clean anatase TiO2(101) surface, F atom (bonded to B, and to Ti of the surface) of intact adsorbed BF3, surface concentration Γ = 0.86 nm⁻² | r²SCAN ΔSCF on r²SCAN+rVV10 geometries (remark: not checked against measurements) | core-level F 1s binding-energy shift (relative to F bonded to B in gaseous BF3) -3.81 eV | initial-state part of the F 1s shift (relative to F bonded to B in gaseous BF3) -1.01 eV | final-state (screening) part of the F 1s shift (relative to F bonded to B in gaseous BF3) -2.80 eV
hydroxylated wurtzite ZnO(0001), with 5.6 bridging OH per nm², F atom (bonded to Zn of the surface; accepting 2 H bonds from O) of reacted NF3 (split into NO (with O from the slab, on O) and 3 × F (on Zn)), coverage 0.92 per nm² | HSE06 ΔSCF on r²SCAN+rVV10 geometries (remark: not checked against measurements; the slab has an unscreened polarization field; other products may be lower) | core-level F 1s binding-energy shift (relative to F bonded to N in gaseous NF3) -7.33 eV
hydroxylated m-HfO2(-111) termination (per nm²: 2.3 terminal OH, 2.3 μ-OH, 2.3 H2O), F atom (bonded to 2 Hf of the surface) of reacted F2 (split into 2 × F (on Hf)), surface concentration Γ = 0.76 nm⁻² | HSE06 ΔSCF on r²SCAN+rVV10 geometries (remark: not checked against measurements; other products may be lower) | core-level F 1s binding-energy shift (relative to F bonded to F in gaseous F2) -7.58 eV
NH2- and H-passivated Si(100)-2×1 (one of each per dimer, NH2 lining one side of the row and H the other), F atom (in F4S, which has no bond to the surface; bonded to S; accepting an H bond from N; one of 2 alike) of reacted SF6 (split into F4S (with no bond to the surface) and 2 × F (on Si)), surface concentration Γ = 0.85 nm⁻² | HSE06 ΔSCF on r²SCAN+rVV10 geometries (remark: not checked against measurements; other products may be lower) | core-level F 1s binding-energy shift (relative to F bonded to S in gaseous SF6) -4.59 eV
bare h-La2O3(0001), F atom (in F4S; bonded to S; F-S 1.63 Å) of reacted SF6 (split into F4S (on La) and 2 × F (on La)), surface concentration Γ = 0.83 nm⁻² | PBEsol ΔSCF on r²SCAN+rVV10 geometries (remark: not checked against measurements; other products may be lower; a little less sure, as it converged slowly) | core-level F 1s binding-energy shift (relative to F bonded to S in gaseous SF6) -3.17 eV
cubic calcium fluoride, La–vacancy defect pair (La_Ca–V_Ca), charge -1, atom: F with 1 La at 2.30 Å and 2 Ca at 2.30 Å, 2.3 Å from the defect | r²SCAN ΔSCF (remark: such values missed their lab check, which had only other elements) | core-level F 1s binding-energy shift (relative to the perfect crystal) -0.47 eV | initial-state part of the F 1s shift (relative to the perfect crystal) -0.31 eV | final-state (screening) part of the F 1s shift (relative to the perfect crystal) -0.16 eV
AlN(0001) with 75% NH2 and 25% NH3 on the top-layer Al sites, F atom (in ClF, which has no bond to the surface; bonded to Cl) of reacted ClF3 (split into ClF2 (with no bond to the surface) and F (on H)), surface concentration Γ = 1.00 nm⁻² | PBEsol ΔSCF on r²SCAN+rVV10 geometries (remark: not checked against measurements; the slab has an unscreened polarization field; other products may be lower; less sure, as electrons probably drifted into a level that the hole pulls down) | core-level F 1s binding-energy shift (relative to F bonded to Cl in gaseous ClF3, a mean over 3 such atoms) -5.03 eV
pristine (-111) facet of m-ZrO2, F atom (bonded to 2 Zr of the surface) of reacted hexafluorobutadiene (split into C4F4 (on O and Zr) and 2 × F (on Zr)), surface concentration Γ = 0.75 nm⁻² | r²SCAN ΔSCF on r²SCAN+rVV10 geometries (remark: not checked against measurements; other products may be lower) | core-level F 1s binding-energy shift (relative to F bonded to C in gaseous C4F6, F-C 1.35 Å) -4.68 eV | initial-state part of the F 1s shift (relative to F bonded to C in gaseous C4F6, F-C 1.35 Å) -2.47 eV | final-state (screening) part of the F 1s shift (relative to F bonded to C in gaseous C4F6, F-C 1.35 Å) -2.21 eV
rhombohedral perovskite lanthanum aluminate, F–vacancy defect pair (F_O–V_Al), charge -2, atom: F with 1 Al at 1.87 Å and 4 La at 2.53 to 2.78 Å, part of the defect | HSE06 ΔSCF on r²SCAN geometries (remark: such values missed their lab check, which had only other elements) | core-level F 1s binding-energy shift (relative to F on O's site at charge +1) -1.06 eV
pristine molybdenum (110) substrate, F atom (in C4F4; bonded to C; one of 2 alike) of reacted hexafluorobutadiene (split into C4F4 (on Mo) and 2 × F (on Mo)), surface concentration Γ = 0.89 nm⁻² | PBEsol ΔSCF on r²SCAN+rVV10 geometries (remark: not checked against measurements; other products may be lower) | core-level F 1s binding-energy shift (relative to F bonded to C in gaseous C4F6, a weighted mean over 6 such atoms, after adding the adsorbate-free surface's work function) -3.39 eV
bare a-InGaZnO4 surface, F atom (bonded to 2 Zn of the surface) of reacted ClF3 (split into ClF2 (on In and O) and F (on Zn)), surface concentration Γ = 0.86 nm⁻² | r²SCAN ΔSCF on r²SCAN+rVV10 geometries (remark: not checked against measurements; one small patch, and a learned potential made the glass; other products may be lower) | core-level F 1s binding-energy shift (relative to F bonded to Cl in gaseous ClF3, a mean over 3 such atoms) -3.35 eV | initial-state part of the F 1s shift (relative to F bonded to Cl in gaseous ClF3, a mean over 3 such atoms) -2.16 eV | final-state (screening) part of the F 1s shift (relative to F bonded to Cl in gaseous ClF3, a mean over 3 such atoms) -1.19 eV
cubic scandium oxide (space group Ia-3), F–vacancy defect pair (F_O–V_O), charge -1, atom: F with 4 Sc at 2.14 to 2.55 Å and 4 O at 2.67 to 2.76 Å, part of the defect | r²SCAN ΔSCF (remark: such values missed their lab check, which had only other elements) | core-level F 1s binding-energy shift (relative to F on O's site at charge +1) -0.84 eV | initial-state part of the F 1s shift (relative to F on O's site at charge +1) -0.71 eV | final-state (screening) part of the F 1s shift (relative to F on O's site at charge +1) -0.13 eV
fluorinated bixbyite In2O3(111), with 3.4 bridging F per nm², F atom (in F5Mo; bonded to Mo, and to In of the surface; F-Mo 2.08 Å, F-surface In 2.12 Å) of reacted MoF6 (split into F5MoO (with O from the slab, on In) and F (on In)), coverage 0.56 per nm² | HSE06 ΔSCF on r²SCAN+rVV10 geometries (remark: not checked against measurements; other products may be lower) | core-level F 1s binding-energy shift (relative to F bonded to Mo in gaseous MoF6) -2.86 eV
4H-silicon carbide (space group P6_3mc), F–Sc defect pair (F_C–Sc_Si), 4H polytype, charge 0, on the C site with 4 Si at 1.89 Å and the Si site with 4 C at 1.89 to 1.90 Å, atom: F with 1 Si at 1.64 Å and 1 Sc at 2.01 Å, part of the defect | PBEsol ΔSCF on r²SCAN geometries (remark: such values missed their lab check, which had only other elements) | core-level F 1s binding-energy shift (relative to F on C's site at charge +1) -0.58 eV
bromellite (beryllium oxide), F dopant on an O site, charge -1, atom: F with 3 Be at 1.49 to 1.77 Å, part of the defect | PBEsol ΔSCF on r²SCAN geometries (remark: such values missed their lab check, which had only other elements) | core-level F 1s binding-energy shift (relative to F on O's site at charge +1) -3.22 eV